First-principles data

r²SCAN run on Ag1 Mg4 Zn1 (space group I422, #97) finished: absorptive part of the interband relative permittivity at 0.5 eV = 111, absorptive part of the interband relative permittivity at 0.75 eV = 77, absorptive part of the interband relative permittivity at 1 eV = 88, absorptive part of the interband relative permittivity at 1.25 eV = 41, absorptive part of the interband relative permittivity at 1.5 eV = 23, absorptive part of the interband relative permittivity at 2 eV = 9.8
r²SCAN run on Cl1 F2 H1 Sr1 (space group P21/m, #11) finished: energy spacing of the two uppermost valence bands = 0.00 eV
r²SCAN run on In2 La2 Pd1 Pt3 (space group P3m1, #156) finished: Pt 5d PDOS per atom integrated over occupied states = 9.0, normalized first moment of the occupied Pt 5d projected density of states about E_F = -3.18 eV, In 5s PDOS per atom integrated over occupied states = 1.2, normalized first moment of the occupied In 5s projected density of states about E_F = -6.17 eV, In 5p PDOS per atom integrated over occupied states = 2.0, normalized first moment of the occupied In 5p projected density of states about E_F = -3.22 eV
r²SCAN run on Al2 Ba1 P2 (space group P21/c, #14) finished: electron effective mass = 0.73 m0
r²SCAN run on Ca1 Cu1 S3 Sc1 (space group Cmcm, #63) finished: theoretical lowest direct bandgap = 1.33 eV
r²SCAN run on In1 La1 Mg2 (space group P4/mmm, #123) finished: La 5d contribution to N(E_F) in states per eV per La atom = 1.16, La 4f contribution to N(E_F) in states per eV per La atom = 0.068, In 5s contribution to N(E_F) in states per eV per In atom = 0.008, In 5p contribution to N(E_F) in states per eV per In atom = 0.60
r²SCAN shifted to the HSE06 gap run on H3 K1 Na2 (space group P-3m1, #164) finished: ordinary refractive index at 589 nm = 1.69, refractive index along the c axis at 589 nm = 1.68
r²SCAN run on Zr8Pt3Ag (space group P4/mmm) finished: Drude plasma energy ħΩ_p = 4.12 eV, RMS Fermi velocity = 5.34 ×10⁵ m/s, ρλ = 16.2 ×10⁻¹⁶ Ω m², min. plasma freq. = 2.93 eV, highest plasma frequency ω_p in any direction = 4.61 eV, ρλ product along the best axis = 12.8 ×10⁻¹⁶ Ω m²
r²SCAN run on IrAuZn2 (space group P4/mmm) finished: second-order elastic constant C11 = 272 GPa, second-order elastic constant C12 = 136 GPa, second-order elastic constant C13 = 165 GPa, second-order elastic constant C33 = 210 GPa, second-order elastic constant C44 = 87.8 GPa, second-order elastic constant C66 = 93.6 GPa
r²SCAN run on Al1 Zn4 (space group I4/m, #87) finished: Drude plasma energy ħΩ_p = 11.07 eV, RMS Fermi velocity = 15.6 ×10⁵ m/s, ρλ = 6.45 ×10⁻¹⁶ Ω m², min. plasma freq. = 10.86 eV, highest plasma frequency ω_p in any direction = 11.49 eV, ρλ product along the best axis = 6.02 ×10⁻¹⁶ Ω m²
r²SCAN+rVV10 run on Cl1 Hg1 I1 In2 (space group C2/m, #12) finished: E_form = -0.56 eV/atom
r²SCAN run on C14 NdRe2 finished: V/N = 19.4 A^3/atom
r²SCAN run on ordered In0.5Ga1.5Sn (space group Cmmm, #65) finished: absorptive part of the interband relative permittivity at 3 eV = 6.3, absorptive part of the interband relative permittivity at 5 eV = 1.2
r²SCAN run on Y2Rh3CuGe4 (space group P-4m2) finished: E_form = -0.77 eV/atom
r²SCAN run on Al1 Ga1 Si2 Sr3 (space group Imm2, #44) finished: ε_1 at 633 nm = 11, Im(ε) at 633 nm = 13
r²SCAN run on HfAu8Zn2 (space group C2/m) finished: nearest-neighbour Au–Zn distance = 2.71 Å, nearest-neighbour Hf–Au distance = 2.85 Å
r²SCAN run on As1 Mn3 (space group Cmcm, #63) finished: Drude plasma energy ħΩ_p = 2.23 eV, RMS Fermi velocity = 2.29 ×10⁵ m/s, ρλ = 24.1 ×10⁻¹⁶ Ω m², min. plasma freq. = 0.56 eV, highest plasma frequency ω_p in any direction = 2.74 eV, ρλ product along the best axis = 16.3 ×10⁻¹⁶ Ω m²
r²SCAN run on Au1 Pd5 Pt4 (space group P4/mmm, #123) finished: magnitude of the Pd spin magnetic moment with spin-orbit coupling = 0.00 Bohr magnetons, magnitude of the Pt spin magnetic moment with spin-orbit coupling = 0.00 Bohr magnetons, total spin magnetic moment with spin-orbit coupling = 0.00 μB per formula unit
r²SCAN+U run on Cr1 Ga1 O6 Ta1 (space group P42nm, #102) finished: Ga 4s PDOS per atom integrated over occupied states = 0.5, centre of gravity of the occupied Ga 4s states with respect to the top of the valence band = -6.49 eV, Ga 4p PDOS per atom integrated over occupied states = 0.7, centre of gravity of the occupied Ga 4p states with respect to the top of the valence band = -4.59 eV, Cr 3d PDOS per atom integrated over occupied states = 3.9, centre of gravity of the occupied Cr 3d states with respect to the top of the valence band = -3.14 eV
r²SCAN run on Ba1 Ca1 Ga1 (space group I4mm, #107) finished: resistivity × MFP, worst axis = 74.0 ×10⁻¹⁶ Ω m²
r²SCAN+rVV10 run on PbTeS3 (space group Pnma) finished: theoretical band-gap energy = 0.68 eV
r²SCAN run on Ca1 Ga1 Pt1 (space group P-62m, #189) (remark: metallic, and in good metals electrons carry most of the heat) finished: K/μ = 3.47, longitudinal wave velocity = 3.79 km/s, sound velocity v_T (shear mode) = 1.73 km/s, v_m = 1.95 km/s, θ_Debye = 215 K, theoretical minimum κ_L = 0.55 W/(m K)
r²SCAN+U shifted to the HSE06 gap run on F6 Fe1 Ra1 (space group C2/m, #12) finished: theoretical absorption threshold measured from the band-gap energy = 0.26 eV, direct absorption edge (α = 10 μm⁻¹) = 4.51 eV, α_direct at λ = 589 nm = 0.20 per μm, theoretical maximum power conversion efficiency of a 0.5 μm thick solar cell from direct absorption = 9.8 %
r²SCAN+rVV10 run on S1 Se3 Sn3 (space group P21/m, #11), 119Sn Mössbauer spectrum finished: ⟨δ⟩ relative to CaSnO3 or SnO2 = 2.70 mm/s